Relaxed structures from a DFT study of W on C's site at the 90° Shockley partial in C (Fd-3m)

They can include metastable forms and reference structures, such as a clean host or a free molecule. Learned potentials proposed many of the starting structures, and made any amorphous part.

The defect in the dipole's cell (C575W, charge -3, net moment 1 μB), relaxed in r2SCAN:
576
Lattice="12.3639 -12.4029 0.0097 13.8274 12.4029 -0.0127 0 0 10.0687" pbc="T T T"
C 12.933 -10.566 0.021
C 14.342 -10.038 0.021
C 9.923 -8.508 0.012
C 14.279 -8.496 0.016
C 11.368 -7.986 0.013
C 15.699 -7.968 0.012
C 6.924 -6.453 0.006
C 11.34 -6.435 0.012
C 15.679 -6.449 0.011
C 12.793 -5.925 0.013
C 12.807 -4.382 0.014
C 17.115 -4.446 0.008
C 18.554 -3.981 0.012
C 14.265 -3.882 0.013
C 5.403 -3.847 0.005
C 9.891 -3.838 0.009
C 18.542 -2.508 0.008
C 22.811 -2.395 0.003
C 9.953 -2.287 0.013
C 14.326 -2.34 0.016
C 15.781 -1.855 0.016
C 2.364 -1.813 0.019
C 11.465 -1.787 0.014
C 15.906 -0.299 0.017
C 2.205 -0.245 0.038
C 11.625 -0.24 0.024
C 17.371 0.135 0.048
C 22.623 0.22 0.003
C 0.722 0.267 0.023
C 13.105 0.262 0.015
C 17.679 1.708 0.018
C 13.259 1.809 0.014
C 22.383 1.794 0.006
C 4.841 1.891 0.01
C 9.006 1.93 0.021
C 14.75 2.312 0.014
C 19.307 2.259 -0.002
C 23.82 2.343 0.002
C 10.439 2.38 0.01
C 10.493 3.906 0.006
C 14.826 3.859 0.009
C 11.94 4.401 0.006
C 16.312 4.361 0.009
C 20.772 4.375 -0.005
C 7.637 5.949 -0.006
C 11.958 5.933 0.003
C 16.325 5.921 0.005
C 9.076 6.45 0.004
C 13.404 6.445 0.003
C 17.793 6.446 0.002
C 9.062 7.969 0.003
C 13.383 7.988 0
C 17.77 8.011 -0.001
C 10.491 8.483 -0.004
C 14.823 8.509 0.001
C 14.759 10.056 0.002
C 11.848 10.559 -0.007
C 4.988 0.316 0.051
C 8.781 0.446 0.177
C 7.282 0.457 0.844
C 6.954 1.943 1.142
C 7.658 -3.813 1.237
C 7.673 -2.236 1.207
C 5.485 4.455 1.233
C 10.762 -10.576 1.274
C 12.184 -10.046 1.277
C 12.113 -8.501 1.274
C 16.428 -8.474 1.265
C 9.172 -7.984 1.271
C 13.545 -7.983 1.274
C 9.143 -6.428 1.267
C 13.519 -6.445 1.272
C 17.838 -6.445 1.256
C 19.284 -5.958 1.264
C 6.181 -5.935 1.269
C 10.606 -5.912 1.272
C 14.958 -5.937 1.271
C 19.273 -4.459 1.269
C 10.615 -4.359 1.272
C 14.968 -4.41 1.273
C 6.17 -4.348 1.261
C 12.092 -3.857 1.274
C 16.408 -3.926 1.271
C 20.689 -3.913 1.271
C 16.451 -2.407 1.275
C 20.667 -2.36 1.271
C 3.134 -2.32 1.278
C 12.156 -2.312 1.278
C 17.877 -1.95 1.279
C 22.106 -1.889 1.261
C 4.593 -1.761 1.286
C 13.637 -1.812 1.277
C 9.256 -1.739 1.254
C 17.958 -0.444 1.284
C 22.049 -0.376 1.252
C 13.769 -0.262 1.281
C 4.444 -0.199 1.347
C 9.521 -0.188 1.316
W 20.015 0.011 1.299
C 15.243 0.231 1.278
C 2.901 0.293 1.31
C 10.972 0.287 1.291
C 24.762 0.256 1.261
C 11.11 1.836 1.274
C 15.441 1.779 1.273
C 2.72 1.855 1.274
C 20.078 1.953 1.267
C 12.573 2.335 1.272
C 16.985 2.264 1.272
C 21.591 2.338 1.26
C 4.107 2.401 1.264
C 8.335 2.475 1.25
C 17.041 3.829 1.267
C 12.645 3.876 1.266
C 21.548 3.885 1.259
C 8.353 3.961 1.258
C 18.537 4.342 1.265
C 9.79 4.431 1.26
C 14.111 4.383 1.266
C 9.799 5.946 1.259
C 14.131 5.928 1.262
C 18.537 5.925 1.261
C 11.237 6.449 1.259
C 15.591 6.443 1.262
C 11.219 7.977 1.256
C 15.569 7.997 1.26
C 12.647 8.501 1.257
C 17.023 8.529 1.26
C 12.589 10.044 1.254
C 14.005 10.572 1.258
C 13.868 12.144 1.26
C 7.379 -0.16 2.322
C 6.213 2.469 2.439
C 12.935 -10.565 2.537
C 14.344 -10.035 2.539
C 9.924 -8.508 2.531
C 14.28 -8.496 2.533
C 11.369 -7.986 2.533
C 15.702 -7.973 2.529
C 6.924 -6.454 2.53
C 15.681 -6.45 2.528
C 11.341 -6.435 2.531
C 8.395 -5.912 2.524
C 12.794 -5.925 2.532
C 17.116 -5.949 2.522
C 12.808 -4.382 2.533
C 17.118 -4.444 2.529
C 8.394 -4.336 2.516
C 18.557 -3.977 2.531
C 14.266 -3.882 2.533
C 5.433 -3.819 2.525
C 9.885 -3.832 2.531
C 18.547 -2.501 2.548
C 22.817 -2.399 2.519
C 9.936 -2.277 2.537
C 14.328 -2.339 2.536
C 5.394 -2.221 2.518
C 15.784 -1.854 2.535
C 2.356 -1.815 2.532
C 11.457 -1.783 2.541
C 7.021 -1.699 2.454
C 15.908 -0.299 2.539
C 24.101 -0.271 2.528
C 2.199 -0.244 2.544
C 17.378 0.139 2.516
C 22.623 0.217 2.493
C 0.725 0.267 2.53
C 13.1 0.262 2.549
C 17.68 1.708 2.528
C 13.259 1.81 2.534
C 22.383 1.795 2.511
C 4.816 1.94 2.53
C 8.976 1.879 2.52
C 14.75 2.313 2.53
C 19.311 2.252 2.543
C 23.822 2.342 2.519
C 10.425 2.358 2.527
C 10.485 3.895 2.52
C 14.827 3.86 2.525
C 6.207 3.964 2.474
C 11.938 4.394 2.522
C 16.313 4.363 2.523
C 20.773 4.374 2.524
C 7.638 4.454 2.508
C 11.956 5.929 2.518
C 16.327 5.925 2.52
C 7.639 5.954 2.515
C 13.404 6.443 2.519
C 9.077 6.452 2.512
C 17.799 6.452 2.519
C 9.065 7.97 2.516
C 13.383 7.985 2.516
C 17.781 8.027 2.516
C 10.495 8.48 2.515
C 14.822 8.507 2.517
C 14.756 10.054 2.517
C 11.854 10.557 2.513
C 11.615 -0.239 2.558
C 8.829 0.319 2.558
C 19.273 3.836 2.551
C 19.916 -1.936 2.67
C 5.038 0.444 2.703
C 19.531 -0.52 3.14
C 6.529 0.452 3.38
C 18.085 -0.475 3.691
C 21.978 -0.316 3.737
C 6.858 1.932 3.674
C 10.764 -10.581 3.793
C 12.185 -10.048 3.796
C 12.113 -8.502 3.793
C 16.427 -8.467 3.792
C 9.167 -8.001 3.79
C 13.546 -7.983 3.793
C 9.138 -6.437 3.785
C 13.521 -6.443 3.791
C 17.842 -6.445 3.776
C 19.285 -5.954 3.785
C 6.18 -5.934 3.787
C 10.604 -5.918 3.789
C 14.962 -5.934 3.789
C 19.285 -4.455 3.791
C 10.614 -4.363 3.789
C 14.974 -4.406 3.791
C 6.17 -4.35 3.782
C 20.724 -3.963 3.797
C 12.094 -3.859 3.791
C 16.416 -3.918 3.79
C 7.654 -3.814 3.773
C 20.714 -2.468 3.823
C 16.456 -2.399 3.798
C 3.123 -2.329 3.784
C 12.161 -2.313 3.795
C 7.666 -2.231 3.756
C 17.876 -1.961 3.791
C 22.092 -1.892 3.767
C 4.561 -1.762 3.782
C 13.645 -1.81 3.795
C 9.217 -1.739 3.816
C 13.786 -0.261 3.802
C 4.295 -0.192 3.845
C 15.265 0.235 3.795
C 2.851 0.287 3.812
C 10.924 0.295 3.828
C 24.78 0.251 3.779
C 20.15 1.731 3.826
C 11.102 1.836 3.794
C 15.446 1.783 3.787
C 2.716 1.858 3.791
C 12.572 2.334 3.79
C 16.978 2.274 3.776
C 21.607 2.299 3.788
C 4.107 2.417 3.791
C 8.3 2.394 3.761
C 17.037 3.837 3.781
C 8.336 3.923 3.766
C 12.645 3.876 3.783
C 21.536 3.857 3.781
C 9.782 4.411 3.773
C 14.112 4.381 3.783
C 18.53 4.36 3.787
C 5.488 4.451 3.755
C 9.796 5.932 3.772
C 14.131 5.927 3.779
C 18.532 5.932 3.782
C 11.238 6.438 3.774
C 15.591 6.44 3.778
C 11.223 7.964 3.771
C 15.567 7.993 3.776
C 12.65 8.496 3.773
C 17.019 8.525 3.775
C 12.594 10.039 3.771
C 14.011 10.57 3.776
C 13.883 12.143 3.779
C 9.371 -0.195 3.864
C 20.504 0.169 3.955
C 6.435 -0.178 4.835
C 9.917 -8.52 5.05
C 15.704 -7.963 5.048
C 6.921 -6.461 5.046
C 11.338 -6.438 5.049
C 15.686 -6.439 5.046
C 8.393 -5.924 5.04
C 12.795 -5.924 5.049
C 17.126 -5.934 5.039
C 17.138 -4.418 5.045
C 8.396 -4.349 5.031
C 5.402 -3.847 5.04
C 9.889 -3.841 5.045
C 22.826 -2.414 5.029
C 5.345 -2.291 5.032
C 9.952 -2.288 5.049
C 6.798 -1.725 4.966
C 15.976 -0.292 5.033
C 24.098 -0.282 5.026
C 17.506 0.175 5.008
C 22.647 0.19 4.994
C 17.695 1.728 5.016
C 22.384 1.759 5.04
C 4.841 1.891 5.045
C 19.27 2.235 5.039
C 14.756 2.312 5.047
C 23.82 2.33 5.043
C 6.215 2.448 4.971
C 10.439 2.38 5.044
C 19.271 3.818 5.037
C 10.493 3.905 5.038
C 14.828 3.859 5.044
C 6.203 3.952 5.003
C 7.636 4.442 5.023
C 11.941 4.4 5.039
C 16.312 4.359 5.041
C 20.762 4.353 5.036
C 7.64 5.943 5.028
C 11.959 5.931 5.036
C 16.325 5.921 5.039
C 9.085 6.429 5.032
C 13.405 6.444 5.037
C 17.792 6.448 5.038
C 9.079 7.93 5.035
C 13.385 7.985 5.034
C 17.769 8.012 5.034
C 10.502 8.464 5.025
C 14.824 8.507 5.035
C 14.76 10.054 5.037
C 11.858 10.547 5.026
C 12.936 -10.566 5.058
C 14.344 -10.036 5.057
C 14.282 -8.493 5.052
C 11.366 -7.99 5.051
C 12.81 -4.379 5.05
C 14.273 -3.875 5.05
C 18.586 -3.935 5.051
C 18.62 -2.412 5.059
C 14.338 -2.331 5.054
C 20.076 -1.949 5.102
C 2.364 -1.813 5.055
C 11.465 -1.787 5.051
C 15.806 -1.84 5.051
C 2.207 -0.245 5.076
C 11.628 -0.24 5.064
C 0.726 0.266 5.062
C 4.988 0.316 5.085
C 13.114 0.263 5.056
C 13.264 1.81 5.051
C 9.006 1.929 5.055
C 8.78 0.446 5.212
C 20.403 -0.453 5.314
C 7.282 0.456 5.878
C 7.672 -2.236 6.242
C 21.894 -0.445 6.169
C 6.954 1.942 6.176
C 10.761 -10.584 6.309
C 12.184 -10.05 6.312
C 12.113 -8.503 6.309
C 16.429 -8.472 6.299
C 9.152 -8.025 6.305
C 13.547 -7.981 6.308
C 9.128 -6.448 6.301
C 13.523 -6.44 6.307
C 17.841 -6.444 6.29
C 19.283 -5.96 6.297
C 6.179 -5.937 6.303
C 10.6 -5.924 6.306
C 14.968 -5.926 6.305
C 19.286 -4.462 6.303
C 10.611 -4.364 6.306
C 14.984 -4.392 6.306
C 6.169 -4.348 6.295
C 20.726 -3.993 6.308
C 12.093 -3.859 6.308
C 16.437 -3.895 6.304
C 7.657 -3.814 6.271
C 20.726 -2.52 6.32
C 16.497 -2.356 6.306
C 3.133 -2.319 6.313
C 12.159 -2.311 6.312
C 17.954 -1.878 6.31
C 22.112 -1.942 6.287
C 4.593 -1.761 6.321
C 13.648 -1.808 6.311
C 9.255 -1.74 6.289
C 13.799 -0.263 6.314
C 18.122 -0.324 6.299
C 15.312 0.237 6.31
C 19.589 0.153 6.347
C 24.751 0.248 6.295
C 2.902 0.292 6.345
C 10.973 0.287 6.326
C 19.918 1.696 6.316
C 11.111 1.837 6.309
C 15.463 1.78 6.307
C 2.721 1.855 6.308
C 21.548 2.211 6.296
C 12.575 2.336 6.307
C 16.993 2.263 6.306
C 4.108 2.402 6.298
C 8.335 2.474 6.285
C 17.042 3.828 6.301
C 21.501 3.817 6.292
C 12.646 3.876 6.301
C 8.354 3.958 6.292
C 18.534 4.343 6.299
C 9.793 4.425 6.295
C 14.112 4.382 6.301
C 5.485 4.455 6.267
C 9.805 5.933 6.295
C 14.131 5.927 6.297
C 18.535 5.926 6.295
C 11.24 6.444 6.295
C 15.591 6.442 6.296
C 11.224 7.971 6.292
C 15.568 7.996 6.295
C 12.649 8.497 6.293
C 17.022 8.531 6.294
C 12.59 10.038 6.29
C 14.004 10.569 6.294
C 13.863 12.141 6.297
C 4.444 -0.199 6.382
C 9.521 -0.188 6.35
C 7.379 -0.16 7.356
C 8.392 -4.339 7.548
C 20.029 -1.954 7.548
C 7.02 -1.699 7.489
C 20.137 -0.494 7.49
C 24.057 -0.281 7.541
C 22.558 0.2 7.524
C 22.365 1.761 7.539
C 23.812 2.326 7.546
C 6.213 2.468 7.473
C 6.207 3.962 7.508
C 7.638 4.451 7.542
C 7.64 5.948 7.549
C 17.779 8.028 7.549
C 11.848 10.553 7.548
C 12.935 -10.566 7.571
C 14.344 -10.035 7.573
C 9.914 -8.523 7.562
C 14.281 -8.495 7.566
C 11.365 -7.992 7.564
C 15.703 -7.97 7.562
C 6.92 -6.462 7.559
C 11.338 -6.44 7.563
C 15.685 -6.445 7.561
C 8.391 -5.921 7.555
C 12.794 -5.925 7.564
C 17.122 -5.941 7.553
C 12.81 -4.38 7.564
C 17.131 -4.429 7.558
C 14.274 -3.875 7.564
C 18.57 -3.95 7.558
C 5.432 -3.818 7.559
C 9.883 -3.834 7.564
C 18.596 -2.444 7.565
C 22.817 -2.396 7.56
C 9.935 -2.278 7.57
C 14.34 -2.331 7.564
C 5.393 -2.221 7.552
C 2.355 -1.815 7.567
C 11.458 -1.783 7.573
C 15.808 -1.84 7.566
C 15.982 -0.292 7.585
C 2.197 -0.245 7.578
C 11.619 -0.239 7.588
C 17.515 0.176 7.61
C 0.721 0.266 7.564
C 8.828 0.319 7.591
C 13.111 0.263 7.576
C 17.696 1.729 7.597
C 13.264 1.81 7.566
C 4.816 1.94 7.564
C 8.976 1.879 7.555
C 19.267 2.241 7.58
C 14.757 2.312 7.564
C 10.425 2.358 7.563
C 19.27 3.821 7.565
C 10.486 3.895 7.557
C 14.828 3.859 7.559
C 11.938 4.394 7.558
C 16.314 4.36 7.559
C 20.761 4.353 7.552
C 11.956 5.929 7.555
C 16.327 5.925 7.554
C 9.085 6.433 7.554
C 13.403 6.443 7.555
C 17.798 6.455 7.551
C 9.077 7.932 7.555
C 13.382 7.985 7.553
C 10.497 8.474 7.554
C 14.821 8.506 7.553
C 14.755 10.053 7.552
C 5.038 0.444 7.737
C 6.529 0.452 8.415
C 20.466 0.172 8.714
C 6.858 1.932 8.708
C 10.756 -10.582 8.822
C 12.181 -10.05 8.826
C 12.111 -8.504 8.824
C 16.426 -8.469 8.825
C 9.165 -8.002 8.818
C 13.545 -7.984 8.824
C 9.137 -6.438 8.816
C 13.52 -6.444 8.823
C 17.84 -6.447 8.807
C 19.282 -5.957 8.813
C 6.179 -5.934 8.816
C 10.604 -5.918 8.82
C 14.96 -5.936 8.82
C 19.279 -4.46 8.817
C 10.614 -4.363 8.82
C 14.972 -4.407 8.821
C 6.17 -4.35 8.813
C 20.717 -3.964 8.814
C 12.094 -3.859 8.823
C 16.413 -3.921 8.819
C 7.654 -3.814 8.805
C 20.698 -2.469 8.797
C 16.452 -2.401 8.821
C 3.123 -2.329 8.819
C 12.162 -2.313 8.825
C 7.666 -2.231 8.789
C 17.871 -1.969 8.833
C 22.074 -1.88 8.819
C 4.561 -1.763 8.816
C 13.647 -1.81 8.823
C 9.217 -1.739 8.848
C 13.789 -0.261 8.824
C 21.946 -0.308 8.824
C 15.269 0.235 8.825
C 2.85 0.286 8.846
C 24.755 0.253 8.806
C 20.137 1.733 8.795
C 11.102 1.836 8.827
C 15.447 1.783 8.826
C 2.715 1.858 8.825
C 12.573 2.334 8.822
C 16.978 2.273 8.835
C 21.598 2.297 8.804
C 4.106 2.417 8.824
C 8.3 2.394 8.796
C 17.037 3.837 8.822
C 8.335 3.923 8.802
C 12.645 3.876 8.818
C 21.533 3.856 8.807
C 5.487 4.45 8.787
C 9.782 4.412 8.814
C 14.112 4.381 8.817
C 18.529 4.363 8.811
C 9.795 5.932 8.814
C 14.131 5.927 8.814
C 18.532 5.933 8.807
C 11.236 6.441 8.813
C 15.591 6.44 8.813
C 11.219 7.97 8.811
C 15.567 7.993 8.81
C 12.647 8.499 8.81
C 17.018 8.525 8.809
C 12.589 10.043 8.808
C 14.006 10.572 8.81
C 13.871 12.143 8.807
C 18.083 -0.482 8.948
C 4.295 -0.192 8.879
C 9.371 -0.195 8.897
C 10.924 0.295 8.858
C 19.509 -0.524 9.56
C 6.435 -0.178 9.869
C 19.911 -1.945 9.967
C 6.799 -1.725 10
C 6.215 2.449 10.005
C 19.271 3.838 10.049
C 6.202 3.954 10.037
C 8.397 -5.916 10.072
C 17.114 -5.949 10.071
C 8.398 -4.346 10.064
C 5.346 -2.292 10.065
C 24.093 -0.269 10.06
C 7.636 4.445 10.057
